Calculated properties

amorphous SiO2 with 4.1 OH per nm², reaction O-H* + O-SiMe2Cl* → (O)2SiMe2* + HCl (later ligand exchange; following O-H* + SiMe2Cl2 → O-SiMe2Cl* + HCl; the grafted Si is bonded to one O of the surface), 1.45 nm² cell
functional: r²SCAN+rVV10
remark: one patch of a glass that a learned potential made
Bader charge of the reacting Si atom at the transition state: 3.01 e
Bader charge of the reacting Cl atom at the transition state: -0.77 e

fluorinated m-HfO$_{2}$($\bar{1}$11) slab with 18.3 F atoms per nm² of surface, N atom (bonded to 2 C and Ta, and to Hf of the surface; N-C 1.48 to 1.49 Å, N-Ta 2.26 Å, N-surface Hf 2.28 Å) of intact adsorbed Ta(NMe2)5, adsorbed at an areal density of 0.76/nm²
functional: r²SCAN on r²SCAN+rVV10 geometries
remark: the surface is metastable, as it has a lower form; a bond of the surface opens
Bader charge of N (ground state): -1.32 e
Bader charge of N (with the core hole, counting its charge): -1.22 e
adsorbate's gain of Bader electrons with the core hole (which overstates the charge transfer): 0.16

perovskite KTaO$_{3}$:Na (2 Na_K per 8 f.u.), 1 SQS cell, unstressed, sp. gr. P4/mmm, a$_{pc}$ ≤ b$_{pc}$ ≤ c$_{pc}$
functional: DFT (PBEsol)
remark: the same calculation in PBEsol on the r2SCAN+rVV10 structure missed its lab check
optical permittivity along a: 5.40
optical permittivity along b: 5.40
optical permittivity along c: 5.40

gaseous MoF4, name: molybdenum tetrafluoride
functional: binary-encounter-Bethe (BEB) theory on G0W0 levels//ωB97X-D3(BJ)
remark: not checked against measurements
total electron-impact ionization cross section at 100 eV: 9.10 Å²
total electron-impact ionization cross section at 200 eV: 8.34 Å²
total electron-impact ionization cross section at 500 eV: 5.51 Å²
total electron-impact ionization cross section at 1000 eV: 3.51 Å²

amorphous 10:1:1 indium-gallium-zinc oxide, O atom (bonded to 3 In and 1 Ga; 3.21 Å from the defect) at an O vacancy holding one H (charge +1; as H on metal; the missing O was bonded to 1 In, 1 Ga and 1 Zn; nearest metals Ga at 1.8 Å, Zn at 2.0 Å, In at 2.2 Å, In at 3.3 Å and In at 3.7 Å)
functional: LAK on r²SCAN geometries
remark: such values missed their lab check; a learned potential made the glass; the structure isn't a minimum in HSE06
quadrupole coupling C_Q of ¹⁷O: 2.85 MHz

bare Ru(0001), O atom (bonded to C) of intact adsorbed Co(CO)3(NO), coverage 0.99 per nm²
functional: PBEsol ΔSCF on r²SCAN+rVV10 geometries
remark: its lab check passed, but had no case like this; partly dissociated, with a bond stretched by over 18%; a charge-transfer final state, so the main line may lie higher
core-level O 1s binding energy (from the Fermi level, calibrated to one measured line): 532.44 eV

hexagonal lanthanum oxide, complex formed by an Al-for-La substitution and a Si-for-La substitution, lowest-energy configuration for each charge state
functional: r2SCAN meta-GGA
remark: depends on the cell's size; not checked against measurements
lowest principal value of the elastic dipole (positive if it expands the crystal) (charge -1, Fermi level at the valence band top): -8.1 eV
middle principal value of the elastic dipole (positive if it expands the crystal) (charge -1, Fermi level at the valence band top): -1.0 eV
highest principal value of the elastic dipole (positive if it expands the crystal) (charge -1, Fermi level at the valence band top): 5.2 eV

wet-chemical scission of the organosilicate low-k model compound Si(CH$_{3}$)$_{2}$(OH)–OSiH$_{3}$ at its Si–O bond by HF combined with HCl in aqueous medium, associative route in 1 M pre-associated etchant with 3 extra explicit solvent waters
functional: LC-ωPBE-D3(BJ)/SMD//B3LYP-D4
remark: this method missed its lab check; the change with temperature is unreliable
log10 of the Eyring rate per bond in s⁻¹ (80 °C, 1 mol/L of preassociated etchant): 1.9

amorphous InGaZnO4 of low density (5.53 g/cm³), O vacancy holding two H (charge +2)
functional: r2SCAN meta-GGA
remark: not checked against measurements; a learned potential made the glass; with the core hole its sign may differ; some sites include a lasting rearrangement of the glass
scatter (1σ) of the initial-state O 1s binding-energy shift (among 8 sites, each averaged over the O other than a hydroxyl's within 4 Å of the defect, relative to the same atoms without it): 0.06 eV

amorphous 1:2:1 indium-gallium-zinc oxide, O atom (bonded to 1 In, 2 Ga and 1 Zn; 3.01 Å from the defect) at an O vacancy (charge +2; the missing O was bonded to 1 In, 1 Ga and 1 Zn; nearest metals Ga at 1.9 Å, Zn at 2.1 Å, In at 3.0 Å, In at 3.1 Å and In at 3.4 Å)
functional: r2SCAN meta-GGA
remark: such values missed their lab check; a learned potential made the glass; the structure isn't a minimum in HSE06; includes a lasting rearrangement of the glass; the sign means little, as η is near 1
quadrupole coupling C_Q of ¹⁷O: -2.77 MHz
field-gradient asymmetry η: 0.93

amorphous 1:3:2 indium-gallium-zinc oxide, O atom (bonded to 1 In, 1 Ga and 1 Zn; 2.70 Å from the defect) at an O vacancy holding one H (charge +1; as H on metal; the missing O was bonded to 2 In, 1 Ga and 1 Zn; nearest metals In at 2.0 Å, Zn at 2.1 Å, In at 2.4 Å, Ga at 3.0 Å and Ga at 3.3 Å)
functional: r2SCAN meta-GGA
remark: such values missed their lab check; a learned potential made the glass
quadrupole coupling C_Q of ¹⁷O: 4.61 MHz
field-gradient asymmetry η: 0.39

TiN(001)/m-HfO$_{2}$(010)/TiN(001) stack with 7.5 extra O atoms per nm², O atom (bonded to 1 Al at 1.83 Å and 2 Hf at 2.02 to 2.19 Å; bonded to the added Al; 1.9 Å into the monoclinic HfO2(010) from the electrode's outer plane) at Al on Ti's site (in the electrode's outer plane) in a stack
functional: PBEsol ΔSCF on r²SCAN geometries
remark: atoms' shifts narrowly missed their lab check; one small model of the interface; the shift's zero is unsure by a few tenths of an eV
core-level O 1s binding-energy shift (relative to the mean line 3 to 5.5 Å from the metal in the monoclinic HfO2(010) without the defect): -0.48 eV
initial-state part of the O 1s shift (relative to the mean line 3 to 5.5 Å from the metal in the monoclinic HfO2(010) without the defect): -0.42 eV
final-state (screening) part of the O 1s shift (relative to the mean line 3 to 5.5 Å from the metal in the monoclinic HfO2(010) without the defect): -0.06 eV

ZB gallium arsenide, complex formed by a Be-for-Ga substitution and a Sn-for-Ga substitution, charge 0, Cs symmetry, local vibrational mode: the 2nd highest of 3
functional: r2SCAN meta-GGA
harmonic wavenumber: 476 cm-1
harmonic wavenumber (64-site cell, one k-point): 489 cm-1

HCOO adsorbed on Mo(110) with a precoverage of 1.7 (CH$_{3}$)$_{3}$CN nm⁻², supercell area of 1.75 nm²
functional: optB88-vdW//rev-vdW-DF2
remark: the same calculation in rev-vdW-DF2 missed its lab check on clean surfaces; the clean surface's cell may differ in width
change in adsorption energy from the clean surface (positive if weaker): -0.13 eV

InAl3As4 (P-43m), Cu on In's site, an ordered alloy
functional: r2SCAN meta-GGA
remark: this charge state isn't settled
distance from the Cu atom to its nearest neighbour, As (charge +1): 2.42 Å
displacement of the Cu atom from the lattice site (charge +1): 0.01 Å
distance from the Cu atom to its nearest neighbour, As (charge 0): 2.38 Å
displacement of the Cu atom from the lattice site (charge 0): 0.08 Å

added Al atom in a-As$_{2}$Se$_{3}$, q = +1, midgap Fermi level, mean over the most stable site in each supercell
functional: PBEsol on r²SCAN geometries
remark: not checked against measurements; a learned potential made the glass; the guest binds to a flaw of the glass in some cells
solution energy (against bulk Al): -1.51 eV
solution energy (against a free Al atom): -5.32 eV